Computed values

Within r2SCAN with HSE06 band edges, the C_O defect in dysprosium oxide (Dy2O3) [Ia-3, No. 206] (with the pure elements as reservoirs) (remark: the guest's 4f shell is frozen; not checked against measurements) is found to have a formation energy with Fermi level in mid gap of 8.75 eV and a most stable charge with Fermi level in mid gap of 2 e. Within optB88-vdW//rev-vdW-DF2, CH2C(C)CHO* → CH2C(C)CO* + H* on Ru(10-15) (remark: not checked against measurements) is found to have a reaction energy (each species adsorbed separately) of -0.05 eV. An ordered monolayer of the alkyne C20H38 (Si-H* + R-C≡CH → Si-CH=CHR*, R = octadecyl) on Si(111), with one H on each top Si atom (3.91 molecules per nm², 2 per cell) was studied in r2SCAN+rVV10 on rev-vdW-DF2 geometries (remark: this kind of calculation missed its lab check; such changes were mostly too negative), where its change in work function on coating (the step in the vacuum level, with no band bending) equals -1.00 eV. Within ωB97M-V//ωB97X-D3(BJ), gaseous Ru(Me-amd)(CO)2 (name: dicarbonyl(N,N'-dimethylacetamidinato)ruthenium) is found to have a Ru 4d share of the extra electron's orbital in the relaxed anion of 76 %, a Ru 5s share of the extra electron's orbital in the relaxed anion of 19 % and a root-mean-square radius of the extra electron's orbital in the relaxed anion of 1.4 Å. Within CCSD(T)//PBE0-D3(BJ), the gas-phase reaction AlH2Ph → AlH + C6H6 (remark: not checked against measurements) is found to have a reaction enthalpy at 298 K of 119.7 kJ/mol. rutile TiO2 with 4 interstitial H and 1 Ti vacancy in 8 formula units (lowest arrangement found, stress-free, space group P1, the ideal rutile cell's axes a ≤ b) was studied in r2SCAN+rVV10 (remark: this method missed its lab check; undoped rutile TiO2 comes out much too soft), where its soft-mode frequency along a equals 84 cm-1, its soft-mode frequency along b equals 84 cm-1, its soft-mode frequency along c equals 137 cm-1, its soft-mode share of the ionic permittivity along a equals 0.24, its soft-mode share of the ionic permittivity along b equals 0.42 and its soft-mode share of the ionic permittivity along c equals 0.15. Within r2SCAN on r2SCAN+rVV10 geometries, a surface N atom (bonded to 2 H and Si, and to Ga of the adsorbate; donating 2 H bonds to N; 0.1 Å below the adsorbate-free surface's top heavy atom) beside intact adsorbed GaCl3 on β-Si3N4(0001) surface with 6.0 NH2 and 6.0 NH groups per nm² (coverage 0.67 per nm²) is found to have a Bader charge of N (ground state) of -1.63 e and a Bader charge of N (with the core hole, counting its charge) of -1.46 e. Within r2SCAN-D4//ωB97X-D3(BJ), the gas-phase dissociation HfH(NMe2) → Hf(NMe2) + H (remark: not checked against measurements; the spin-orbit correction may lower a closed shell slightly too much) is found to have a bond dissociation energy at 0 K of 2.96 eV.